Q: What does RPBE ΔSCF on r2SCAN+rVV10 geometries give for a C atom (in CO; bonded to O, and to 3 Pt of the surface; one of 2 alike) of the adsorbed product of the step Co(C5H5)(CO)* → Co(C5H5)* + CO* (earlier: CoCp(CO)2 dissociates at its bond to CO) on bare Pt(111) (coverage 0.94 per nm²) (remark: its lab check passed, but had no case like this; the program warned about the relaxation's electronic state; the product may have lower forms)?
A: The binding energy of the C 1s photoemission line (zero at the Fermi level, calibrated using one measured line) is 285.71 eV.